Calculated properties

[PBEsol] La6SbTe3S2 (No. 12): Debye temperature (elastic) = 240.2 K